Simulation summary

Compound; Symmetry; Case; Theory; Remark; Vertical shift from the bulk lattice site (positive towards the vacuum) [Å]; Displacement parallel to the surface from the ideal bulk site [Å]; QTAIM atomic charge [e]; Shortest Ru-Al interatomic distance [Å]; Atomic moment μ_at [μ_B]
RuAl; Pm-3m; (211) surface, 15.8 Å slab, relaxed in the 1×1 cell, cut between atomic planes 1.22 Å apart, with Ru and Al outermost on both sides, for the Ru atom 0.03 Å below the outermost atom; r²SCAN; r2SCAN probably overstates the clean faces' magnetism; -0.12; 0.07; -1.49; 2.503; 0.78